Simulation summary

compound  symmetry  case  method  remark  result
Y2Pt4In3 intermetallic  P-3m1, #164  on the lattice of Y2Co4In3  DFT-r2SCAN  -  average distance from each atom to its closest neighbor 2.748 angstrom; avg. 1NN shell distance (Pt site) 2.906 angstrom
Ga7AlSe8 (gallium aluminum selenide)  P3m1, #156  -  HSE06+D3(BJ)  -  CBM effective mass 0.43 m_e
ZrAgGe2 (zirconium silver germanide)  P4/nmm, #129  -  DFT-r2SCAN  -  DOS near E_F (about ±0.2 eV) 0.400 states/eV per atom; Hill shear modulus 65.07 GPa; Young's modulus (Voigt–Reuss–Hill average) 164.4 GPa; elastic stiffness c11 197.5 GPa; elastic stiffness c12 97.22 GPa; elastic stiffness c13 75.97 GPa
Mg2LaNi9  R-3m  -  LDA (VWN)  -  calculated energy band gap 0.0 eV
MnNi2Ga3 intermetallic  P4/mmm, #123  on the lattice of MnNi2Al3  DFT-PBEsol  -  net magnetic moment μ 0.0 μB/atom
Cd2GeSe4  I-42m  -  PBEsol+D3(BJ)  -  calculated energy band gap 1.2 eV
Cu2AuGaSe4 (copper gold gallium selenide)  I-42m, #121  -  PET-MAD-S 1.6 (machine-learned potential)  -  lowest ω_opt(Γ) (< 0 if imaginary) 47.91 cm-1
CH8N4O4S  P-1, #2  at 1 GPa  r2SCAN+rVV10  -  mean atomic volume 8 A^3/atom
Mo3Si4C7  R3m  at 10 GPa  DFT-r2SCAN  -  (V − V_0)/V_0 -4.000 %
Sr2TiOsO6 (strontium titanium osmium oxide)  Fm-3m, #225  -  PET-OMat-S (machine-learned potential)  -  Hill shear modulus 83.19 GPa; Young's modulus (Voigt–Reuss–Hill average) 216.2 GPa; elastic stiffness c11 317.1 GPa; elastic stiffness c12 111.2 GPa; elastic stiffness c44 72.12 GPa; Poisson's ratio from the Hill-averaged bulk and shear moduli 0.300
Zr2CoGe (zirconium cobalt germanide)  P2_1/m, #11  -1% biaxial strain in the (010) plane  DFT-r2SCAN  -  lattice parameter a 5.369 angstrom; b-axis length 3.793 angstrom; cell length c 7.410 angstrom; ρ_calc 7.407 g/cm3; average distance from each atom to its closest neighbor 2.558 angstrom; minimum first-shell distance around Zr 2.627 angstrom
C5H5NO3S  P2_1/c, #14  at 3 GPa  r2SCAN+D3(BJ)  -  CBM effective mass 1.76 m_e
C6H2Cl2O4  P2_1/c, #14  at 3 GPa  r2SCAN+D3(BJ)  -  longest H bond length in the first coordination shell 0.997 angstrom; (V − V_0)/V_0 -11.58 %
ScGe2  Cmcm  -  AM05  doubtful: it includes the strain energy of another functional's geometry  formation energy per atom -0.6 eV per atom
TiMoNiRu5 intermetallic  Pmm2, #25  -  DFT-PBEsol  -  reflectance at 589 nm 70.75 %; index of refraction at 193 nm 0.819
high-pressure clinoenstatite (MgSiO3)  C2/c  +5.4% shear strain between [001] and [010]  CHGNet 0.3.0 (machine-learned potential)  -  strain energy per atom 6.968 meV per atom; τ_shear 3.900 GPa